DFT results

Calculations on an In atom (bonded to 6 O at 2.11 to 2.23 Å) in amorphous In-Zn-O with In:Zn = 1:1 (defect-free, melt-quenched sample 3) with HSE06 on r2SCAN geometries (remark: such values missed their lab check, which had only other elements; a learned potential made the glass; the sign means little, as η is near 1) yield a quadrupole coupling C_Q of ¹¹⁵In of -127 MHz.
Calculations on a 4-layer stack of GaS in AbbA BccB CaaC AbbA stacking (sites lettered from the bottom, anions in capitals) with LDA (remark: not checked against measurements) yield a mean electrostatic potential at layer 2's atoms minus layer 1's (from the bottom) of -17.6 mV, a mean electrostatic potential at layer 3's atoms minus layer 2's (from the bottom) of -23.3 mV and a mean electrostatic potential at layer 4's atoms minus layer 3's (from the bottom) of -29.2 mV.
Calculations on an H atom (neighbours In at 1.82 Å (which has 4 O), In at 1.98 Å (4 O); nearest O at 2.58 and 2.65 Å) at an O vacancy holding one H (charge -1; as H on metal; the missing O was bonded to 3 In; nearest metals In at 2.1 Å, In at 2.2 Å, In at 2.3 Å, In at 2.6 Å and In at 3.6 Å) in amorphous oxide with a metal composition of In:Ga:Zn = 10:1:1 with r2SCAN (remark: such values missed their lab check, which had only other elements; a learned potential made the glass; it may ionize in a larger cell; metals trap two of the electrons, and in HSE06 such forms are almost never as stable as charge +1) yield a quadrupole coupling C_Q of ²H of 0.049 MHz and a field-gradient asymmetry η of 0.56.
With HSE06, we obtain for Y_Al point defect close to the interface of amorphous Al2O3 on amorphous In3GaZn2O8 (0.5 Å from interface 1 in a-In3GaZn2O8, coordinated by 5 O) (remark: one site in one model) a net spin moment (charge state 0) of 0.00 μB, a length of the Y atom's shortest bond, to O (charge state 0) of 2.076 Å and an intrinsic atomic orbital (IAO) charge of the Y atom (charge state 0) of 1.25 e.